Simulation summary

monoclinic gallium(III) oxide, substitutional Ag impurity at the Ga site (Ag(Ga)), charge -1, spin 1/2, on the Ga site with 6 O at a mean 2.00 Å, about C1 symmetry, nucleus: Ga with 6 O at 1.90 to 2.09 Å, 3.08 Å from the atom with the most spin; r2SCAN on HSE06 geometries (remark: the isotropic part lacks core polarization; in a test radical the isotropic part was over 25% off the all-electron value); Fermi contact term for ⁶⁹Ga -15.9 MHz; ⁶⁹Ga anisotropic hyperfine parameter b (A∥ = a + 2b) 0.33 MHz
extra Mo atom in low-density amorphous SiO2, charge q = +2, EF − E_VBM = Eg/2, mean of the per-cell minimum-energy sites; DFT-r2SCAN (remark: not checked against measurements; the glass is a bond-switching model); E_sol (ref. bulk Mo) 5.23 eV; solution energy with a gas-phase Mo atom as reference -0.38 eV
an O vacancy in amorphous Al-Sn-Zn oxide (Al:Sn:Zn = 1:2:4), 12 sampled sites that can trap electrons, Fermi level at the conduction band minimum; DFT-HSE06 (remark: a learned potential made the glass; not checked against measurements); fraction of sites with stable charge state 0 92 %; fraction of sites with stable charge state +2 8 %
polar orthorhombic (Pca21) ZrO2 with Ti on 12.5% of the cation sites, (001) film at -2% biaxial strain, one quasi-random Zr28Ti4O64 cell, lowest unconstrained path found for polarization reversal in 32 formula units; DFT-r2SCAN (remark: not checked against measurements; the path passes a structure below both polar states); transition-state energy for polarization switching, relative to the initial polar state 22.2 meV per formula unit
elementary step SiH3CH3* → CH3* + SiH3* on the Si-terminated tetragonal MoSi2(112) slab bearing 6.5 Br per nm², in-plane cell area 1.24 nm²; optB88-vdW//rev-vdW-DF2 (remark: the same calculation in rev-vdW-DF2 missed its lab check on clean surfaces' barriers; the layer has a lower arrangement that the search missed; the surface itself rearranges; the layer rearranges into a higher form than its reference, and a lower one may exist); transition-state level on the energy profile, with the gas-phase reactant as zero 2.09 eV; ΔEa,app (covered − clean), with gas-phase reference states 1.12 eV
the aqueous cleavage of the Si-O bond of SiF3-OSiH3 (a cluster model of SiO2) by H3PO4, 6 further explicit waters, etchant at 1 mol/L, associative path; ωB97M-V/SMD//B3LYP-D4 (remark: this method missed its lab check); contribution of the gas-phase electronic energy to Δ‡G at T = 25 °C 40.2 kJ/mol; implicit solvation contribution to the free energy barrier at 25 °C -3.8 kJ/mol; ΔZPE‡ at 25 °C 3.3 kJ/mol; thermal enthalpy component of the free energy barrier at 25 °C -3.2 kJ/mol; entropy correction (-TΔS) to the Gibbs activation energy at 25 °C 6.0 kJ/mol
oxygen vacancy near the a-Al2O3/β-Ga2O3(-201) interface, 6.0 Å from interface 1 on the β-Ga2O3 side, 4-fold Ga-coordinated site; DFT-HSE06 (remark: one site in one model; a metastable level; this method missed its lab check; includes rebonding); vertical level above valence band of β-Ga2O3 (charge +2 to +1) 4.54 eV; reorganization energy in the final charge state, q = +2 → +1 0.94 eV; vertical level above valence band of β-Ga2O3 (charge +1 to +2) 1.45 eV; reorganization energy in the final charge state, q = +1 → +2 2.14 eV; mass-weighted displacement ΔQ between charge states +2 and +1 8.9 amu^½ Å
adjacent oxygen substituents on two tellurium sites of the same plane in free-standing monolayer 2H-MoTe2; DFT-HSE06 (remark: a lower bound, as the guest's own compounds aren't counted; not checked against measurements); E_form of the neutral defect, Mo-rich, O reference: O2 gas -3.65 eV; E_form of the neutral defect, Te-rich, O reference: O2 gas -2.65 eV